[r2SCAN] amorphous In-Ga-Zn-O (In:Ga:Zn = 1:3:2), Ga atom (bonded to 4 O; 3.16 Å from the defect) at an O vacancy holding one H (charge +1; as H on metal; the missing O was bonded to 2 In and 1 Ga; nearest metals Ga at 1.8 Å, In at 2.1 Å, In at 2.2 Å, Ga at 3.1 Å and Ga at 3.2 Å) (remark: not checked against measurements; a learned potential made the glass; without the cell's charged background, about 0.2 eV higher per unit of positive charge; with the core hole its sign may differ): Ga 1s binding energy shift without final-state effects, relative to the Ga average in the defect-free film = -0.38 eV, initial-state chemical shift of the Ga 1s XPS binding energy from the same atom's defect-free value = 0.14 eV